Computed values

B2 TiRh [Pm-3m], r2SCAN structure by r2SCAN meta-GGA (remark: the lattice has imaginary phonons at 295 K in one or more functionals) -> ⟨v_F⟩ 4.22 ×10⁵ m/s
gas-phase reaction HfCl3(StBu) → HfCl3 + StBu by r2SCAN-D4//PBE0-D3(BJ) (remark: not checked against measurements) -> bond strength as the dissociation enthalpy at T = 298 K 371.5 kJ mol⁻¹
baddeleyite-type HfO2, Co in an interstitial position, total magnetic moment 2 μB for q = +1 and 1 μB for q = 0, metastable configuration at q = 0 by HSE06 + one-dimensional multiphonon theory (remark: near or past the s-wave limit, so it only shows fast capture; such values missed their lab check badly, and real capture can be far faster) -> direct multiphonon electron capture cross-section at room temperature, charge state +1 4.2e-13 cm², direct multiphonon electron capture cross-section at 150 K, charge state +1 9.6e-13 cm², direct multiphonon electron capture cross-section at 450 K, charge state +1 2.4e-13 cm², electron trapping coefficient at room temperature via direct multiphonon emission, trap charge state +1 prior to capture 3.9e-06 cm³/s, apparent activation energy for thermally activated electron capture, from σ_n(T) near 300 K, capture at charge +1 -0.03 eV
InGaZnO4 [P2/m], Zn–N defect pair (Zn_{Ga}–N_{O}), Ga and Zn ordered in rows, charge +1, spin 1/2, on the O site with 2 Ga and 2 Zn at a mean 1.99 Å, about Cs symmetry, nucleus: Zn with 4 O at 1.98 to 2.20 Å and 1 N at 2.20 Å, 2.2 Å from the atom with the most spin, mean of 2 alike by PBEsol on HSE06 geometries (remark: this charge is never the stable one) -> ⁶⁷Zn quadrupolar coupling constant C_Q 20.1 MHz, local spin population from Voronoi analysis 0.038 electrons